1. thermal ALD of NiSi2 on Si-terminated NiSi2(111) from NiCp(NO), then SiH4, then H2, doses: 10 Pa for 2 s then 100 Pa for 10 s then 100 Pa for 10 s, with 5 s purges: a mean-field microkinetic model on optB88-vdW//rev-vdW-DF2 (worse than guessing on published processes) (remark: this model missed its lab check; growth from the precursor alone may be false; the model has no sink for the precursor's carbon, so any that stays limits growth; saturation is unsure, as dense layers rebuild the surface; no growth of NiSi2, with solid Si3N4 favoured; that may be false, as this functional puts deposition too far uphill) net number of Ni atoms deposited per unit area per cycle at 100 °C 0.00 atoms/nm², net number of Si atoms deposited per unit area per cycle at 100 °C 0.00 atoms/nm²
2. gaseous SiF2I2, name: difluorodiiodosilane: PBE0-D3(BJ)//ωB97X-D3(BJ) (remark: not checked against measurements) adiabatic electron affinity Eea 1.45 eV, vertical photodetachment energy of the anion 2.79 eV
3. rutile SnO₂, gallium substituting for tin, charge +1, spin 1, about C2v symmetry, nucleus: Sn with 6 O at 2.02 to 2.19 Å, 2.19 Å from the atom with the most spin, mean of 2 alike: HSE06 (remark: the isotropic part lacks core polarization) a_iso(¹¹⁹Sn) 55.9 MHz, anisotropic ¹¹⁹Sn hyperfine coupling constant b (A∥ = a + 2b) 3.04 MHz
4. amorphous SiO2 on amorphous InGaZnO4 (model 2), model's only In atom bonded to four O in the amorphous InGaZnO4 in a stack: PBEsol on HSE06 geometries (remark: atoms' shifts narrowly missed their lab check; one small model of the interface) initial-state In 3d binding energy minus the mean value inside amorphous InGaZnO₄ 0.21 eV